According to ωB97M-V/SMD//B3LYP-D4 with no outer waters, the aqueous [TiCl₅(H₂O)]⁻ ion (octahedral coordination, spin singlet) has a Ti partial atomic charge (IAO) of 1.04 e, a ⟨q_IAO⟩ of the Cl ligands of -0.44 e, an OH2 ligand group charge from intrinsic atomic orbital analysis of 0.17 e and an IAO charge on the most positive H of 0.434 e.
According to scalar-relativistic PBE0, an isolated neutral Zn–Nb atom pair (vs. E_cm, classical scattering on the repulsive part of V(r), lowest state found) (remark: not checked against measurements) has a transport cross-section σ_tr at E = 100 eV of 4.11 Å², a transport cross-section σ_tr at E = 300 eV of 2.53 Å², a transport cross-section σ_tr at E = 1000 eV of 1.40 Å² and a transport cross-section σ_tr at E = 3000 eV of 0.754 Å².
At the DD-r2SCAN level, an interstitial Co atom in monoclinic HfO₂ (net spin moment: 2 μB for charge +1, 1 μB for charge 0, metastable defect configuration for charge +1) shows a donor level (+/0) above E_v of 5.09 eV and a donor level (+/0) below E_c of 1.49 eV.
According to r2SCAN+rVV10, the reaction N-H* + MoCl5 → N-MoCl4* + HCl at a full inhibitor layer of 1,2,4-triazole (bound by triazole + NH2* → C2H2N3* + NH3; 3.4 per nm²) on amorphous Si3N4 with 4.3 NH2 and 4.3 NH per nm² (1.16 nm² cell) (remark: one patch of a glass that a learned potential made; the slab has a lower form) has a reacting Mo–N bond distance at the saddle point of 2.05 angstrom, a reacting N–H bond distance at the saddle point of 1.37 angstrom, a reacting Mo–Cl bond distance at the saddle point of 2.82 angstrom and a reacting H–Cl bond distance at the saddle point of 1.51 angstrom.
According to scalar-relativistic ωB97M-V, an isolated pair of neutral C and Mo atoms (lowest electronic state found, relative to the separate atoms) (remark: not checked against measurements) has a potential energy of interaction with the atoms 0.9 Å apart of 57.88 eV, a potential energy of interaction with the atoms 1 Å apart of 30.53 eV, a potential energy of interaction with the atoms 1.1 Å apart of 14.68 eV, a potential energy of interaction with the atoms 1.2 Å apart of 5.458 eV, a potential energy of interaction with the atoms 1.3 Å apart of 0.139 eV and a potential energy of interaction with the atoms 1.4 Å apart of -2.809 eV.
According to DFT (r2SCAN), a Sn atom occupying an Al lattice site in wurtzite AlN (M_tot = 1 μ_B at q = 0, M_tot = 0 μ_B at q = -1) (remark: one charge is never the lowest (negative U); such barriers missed their lab check, and real ones can be far lower) has a classical e⁻ capture barrier (CCD curve crossing, q_initial = 0) of 0.01 eV, an electron capture barrier from Marcus theory (initial charge state 0) of 0.00 eV and a hole capture barrier from Marcus theory (initial charge state -1) of 1.32 eV.
At the PBE0-D3(BJ)//ωB97X-D3(BJ) level, the gas-phase dissociative electron attachment e⁻ + CHFBrI → CHFBr + I⁻ (remark: not checked against measurements) shows a minimum energy thermochemically required for the reaction at 0 K of -0.92 eV.
At the DFT (r2SCAN) level, an excess Ga atom in non-crystalline Al₂O₃ (charge state +1, averaged over cells) (remark: not checked against measurements; a learned potential made the glass; a lower path may be missing) shows an overall barrier to travel 10 Å from the most stable position of 3.77 eV.
At the PBEsol ΔSCF on r2SCAN geometries level, an O atom (bonded to 3 Hf at 2.06 to 2.18 Å; 4.4 Å into the monoclinic HfO2(010) from the electrode's outer plane) in a stack of monoclinic HfO2(010) between TiN(001) electrodes (remark: atoms' shifts narrowly missed their lab check; one small model of the interface; the stack has a lower, rebuilt form; the oxide's binding energies are probably too high) shows an O 1s CEBE (zero at E_F, scale calibrated to one measured line) of 531.60 eV.
According to DFT (r2SCAN), a Sn atom occupying a Ge lattice site in tetragonal GeO₂ (neutral charge state) has an on-site force constant of Sn along the softest direction of 25.5 eV/Å², a Sn self-force constant in the principal direction of intermediate stiffness of 32.0 eV/Å² and an on-site force constant of Sn along the stiffest direction of 46.1 eV/Å².
At the optB88-vdW//rev-vdW-DF2 level, the loss of one I atom from adsorbed Al(CH₃)I₂ to the Mo(110) surface, leaving Al(CH₃)I* and I* (remark: the same calculation in rev-vdW-DF2 missed its lab check; the path may not begin at the reactant's pose) shows a TS energy vs. gas-phase reactant of -0.94 eV.
According to RPBE//r2SCAN+rVV10, the etch step *ZnF2 + *O + HF(g) + H2O(g) → *ZnF2-F + *O-H + H2O(g) (HF splitting its H-F bond over ZnF2 and O, with H2O as the proton's relay) on fluorinated wurtzite ZnO(0001), with 5.6 bridging F per nm² (A = 1.08 nm² per surface cell) (remark: not checked against measurements; a higher saddle may lie on the way; other bonds change too; the barrier may be largely the molecule's release from another site; the polar slab has an unscreened field) has an E_a,overall (largest rise from any state to a later one, incl. desorption) of 1.41 eV.
According to HSE06 on r2SCAN geometries, a Zn atom (bonded to 4 O; to 5 O without the defect; 2.35 Å from the defect) at an O vacancy (charge 0; the missing O was bonded to 1 In, 1 Ga and 2 Zn; nearest metals Ga at 1.7 Å, Zn at 1.7 Å, In at 1.8 Å, Zn at 2.3 Å and In at 3.4 Å) in amorphous 1:1:2 indium-gallium-zinc oxide (remark: such values missed their lab check; a learned potential made the glass) has a C_Q (e²qQ/h) of ⁶⁷Zn of 28.4 MHz.
At the DFT (r2SCAN) level, a Ge atom occupying a Mg lattice site in B1 MgO (neutral charge state) shows a distance of the germanium atom from its nominal lattice position of 0.00 angstrom.
According to ωB97M-V/SMD//B3LYP-D4, Si–Br bond scission by OH⁻(aq) in the Si(SiH₃)₃–Br cluster representing a halogen-etched Si surface (adduct-free direct pathway, 1 M etchant, 3 added explicit waters) (remark: this method missed its lab check) has an electronic complexation energy (reactant complex minus separated reactants) of -27.4 kJ mol⁻¹ and an electronic energy of the product complex relative to the isolated reactants of -156.1 kJ mol⁻¹.
At the DFT (PBEsol) level, polar o-phase HfO₂ with Zr replacing 25% of the cations plane by plane, in adjacent cation planes normal to its b axis (unstressed, Hf₂₄Zr₈O₆₄ simulation cell, uniform polarization switching through a tetragonal intermediate structure) (remark: the same calculation in r2SCAN+rVV10 missed its lab check; real films switch at far lower fields) shows a homogeneous-switching coercive field from the path's steepest slope, forward of 16.4 MV/cm and an E_c (intrinsic, max. path slope, backward) of 16.3 MV/cm.